Simulation summary

Calculations on the Au interstitial in BiSbTe3 [P2/m, monoclinic] (atomically ordered alloy, each species in equilibrium with its pure elemental phase) with r²SCAN+rVV10 with HSE06 band edges (remark: an unsure finite-size correction; a lower state may be missing; not checked against measurements) yield a defect formation energy E^f for a mid-gap Fermi level of 0.82 eV and a ground-state defect charge for EF − EV = Eg/2 of 1 e. Calculations on SiH2I2* → SiHI2* + H* on the Ni-terminated (100) surface of δ-Ni2Si (b < a < c setting) with 5.7 CO/nm² preadsorbed (surface cell area 1.05 nm²) with harmonic transition-state theory on rev-vdW-DF2 (remark: this method missed its lab check on clean surfaces' barriers; the layer rearranges into a higher form than its reference, and a lower one may exist; no saddle was found on the path) yield a log10 of the site-normalized backward rate constant in s⁻¹ at unit coverages, 300 °C of 10.7 and a base-10 logarithm of the reaction probability per incident gas molecule at 300 °C, if not blocked by the layer of 0.0. Calculations on initially bare β-Si3N4(10-10), after adsorbing 1.5 H per nm² (1.32 nm² cell) with r²SCAN+rVV10 yield a surface-modification-induced change in vacuum level relative to the electrostatic potential at the slab center of -0.33 eV. With r2SCAN, we obtain for a Zn atom (with a share of the trapped electrons; neighbours O at 1.99, 2.01 and 2.11 Å; nearest metal Zn at 2.53 Å; 1.3 Å from the defect) at an O vacancy (charge 0; the missing O was bonded to 1 Ga and 2 Zn; nearest metals Zn at 1.3 Å, Ga at 1.6 Å, Zn at 1.7 Å, Zn at 3.4 Å and Ga at 3.5 Å) in Ga-Zn-O in the amorphous phase (Ga:Zn at. ratio 1:2) (remark: not checked against measurements; a learned potential made the glass; with the core hole its sign may differ) a Zn 1s BE shift (initial state only) vs. mean Zn BE of the defect-free film of 0.95 eV and an initial-state Zn 1s core-level binding energy shift relative to the same atom in the defect-free structure of 1.03 eV. With harmonic transition-state theory on rev-vdW-DF2, we obtain for the reaction HCOOH* → HCO* + OH* on Ir(111) precovered with 1.9 (EtCp) per nm² (surface cell area 1.61 nm²) (remark: this method missed its lab check on clean surfaces' barriers; any barrier to entering the layer is left out) a base-10 logarithm of the reaction probability per incident gas molecule at 300 °C, if not blocked by the layer of -2.4. Calculations on a pair made of Cl incorporated on the O sublattice and Ga incorporated on the Al sublattice in alpha-Al2O3 [R-3c, rhombohedral] (charge 0, spin 1/2, about C1 symmetry, nucleus: O with 3 Al at 1.81 to 1.93 Å, 2.42 Å from the atom with the most spin) with HSE06 (remark: this charge is never the stable one) yield a principal component of A(¹⁷O) with the smallest absolute value of -29.0 MHz, an intermediate-magnitude principal value of the ¹⁷O hyperfine tensor of -29.0 MHz, a ¹⁷O principal hyperfine coupling constant (largest in magnitude) of -43.4 MHz and a core contribution to the ¹⁷O Fermi contact term of 3.28 MHz. With HISS, we obtain for extra N atom at an interstitial site near the SiO2/Si3N4 interface (d = 5.9 Å from interface 1 into the a-Si3N4, q = +1: bonded to 3 Si, q = -1: bonded to 3 Si, Fermi level at the valence-band maximum of amorphous Si3N4, relative to N2 molecules) (remark: one site in one model; the defect moves or rebonds away from this site; not checked against measurements) a formation energy (q = +1) of 0.37 eV. With r²SCAN+rVV10, we obtain for the reaction SiH2Cl2(g) + H* → SiH2Cl* + HCl(g) (exchange with a surface group; the molecule's Cl atom bonds to the surface group's H atom, and the rest of the molecule stays on the surface) at a surface N atom on H-covered GaN(000-1) (H on three top atoms in four, 1.05 nm² cell) (remark: not checked against measurements) a reactant adsorption energy (negative if bound) of -1.67 eV and an energy change on going from the separated reactants to the separated products of 0.28 eV. Calculations on an N atom (in C4H12N2Ti; bonded to 2 C and Ti) of the adsorbed product of the step Ti(NMe2)3* → Ti(NMe2)2* + NMe2* (earlier: Ti(NMe2)4 dissociates at its bond to NMe2) on bare Mo(110) (coverage 0.89 per nm²) with RPBE ΔSCF on r²SCAN+rVV10 geometries (remark: not checked against measurements; the product may have lower forms; the hole is probably overscreened in this small cell) yield a N 1s binding energy shift with respect to N bound to 2 C and one Ti in gas-phase TDMAT (work function of the adsorbate-free surface added) of -0.41 eV. Calculations on interstitial H in CaF2 [Fm-3m] (net spin 0 μB at charge +1 and 1 μB at charge 0) with HSE06 + one-dimensional multiphonon theory (remark: one charge is never the lowest (negative U); one vibration describes it poorly; from an extrapolated curve; other routes probably dominate; such values missed their lab check badly, and real capture can be far faster) yield a σn (direct multiphonon, 300 K, q = +1) of 5.4e-22 cm², a σn (direct multiphonon, 150 K, q = +1) of 1.3e-23 cm², a σn (direct multiphonon, 450 K, q = +1) of 2.5e-20 cm², an electron capture coefficient Cn at room temperature by direct multiphonon capture, initial charge state +1 of 8.6e-15 cm³/s and an activation energy of the electron capture cross-section near 300 K, charge state +1 of 0.23 eV. With PBEsol on r²SCAN geometries, we obtain for Ir incorporated on the B sublattice in ZrB2 [P6/mmm, hexagonal] (remark: not checked against measurements; may not be converged with the cell's size) a solution energy of Ir relative to bulk Ir and bulk B of 4.72 eV. Calculations on one Ir atom on free-standing graphene with a six-atom hole (one ring) whose 6 rim atoms are replaced by O with r²SCAN+rVV10 (remark: this method missed its lab check) yield an energy at the penetration transition state, referenced to the free atom of -0.50 eV and a saddle-point energy for permeation through the sheet, relative to an adatom on the pristine sheet of 0.69 eV. Calculations on atomic O on the Si-terminated hexagonal MoSi2(10-11) surface (O at its most stable site, 1.4 atoms/nm²) with rev-vdW-DF2 yield a signed vertical distance of O above the clean slab's top atoms of 1.07 Å, a minimum O–Si interatomic distance of 1.68 Å and a Bader charge of the oxygen atom of -1.57 e. Calculations on a pair made of Si incorporated on the B sublattice and a vacant N site in BN [F-43m, cubic] (defect charge -1, electron spin 1/2, point symmetry ~C1) with DD-PBE0 on HSE06 geometries yield a net spin magnetization summed over all B sites of 0.60 electrons, a net spin magnetization summed over all N sites of 0.21 electrons and a net spin magnetization summed over all Si sites of 0.19 electrons. Calculations on a C atom (bonded to 3 H and C; one of 2 alike) of intact adsorbed HNEt2 on amorphous HfO2 with 6.7 OH per nm² (coverage 0.84 per nm²) with r²SCAN+rVV10 (remark: one small patch, and a learned potential made the glass) yield an internuclear distance of the carbon-hydrogen bond of 1.09 Å, a d(C–C) of 1.51 Å and a height above the topmost non-hydrogen atom of the adsorbate-free surface of 0.0 Å. Calculations on a C atom (bonded to 3 H and O) of intact adsorbed Hf(MeCp)2Me(OMe) on Ru(0001), with a quarter layer of O in hcp hollows (2×2) (coverage 0.57 per nm²) with r²SCAN ΔSCF on r²SCAN+rVV10 geometries (remark: not checked against measurements; at best metastable, as a reacted form is lower) yield a core-level C 1s binding-energy shift (relative to C bonded to 3 H and O in gaseous Hf(MeCp)2Me(OMe), after adding the adsorbate-free surface's work function) of -0.97 eV, an initial-state part of the C 1s shift (relative to C bonded to 3 H and O in gaseous Hf(MeCp)2Me(OMe), after adding the adsorbate-free surface's work function) of 1.10 eV and a final-state (screening) part of the C 1s shift (relative to C bonded to 3 H and O in gaseous Hf(MeCp)2Me(OMe), after adding the adsorbate-free surface's work function) of -2.07 eV.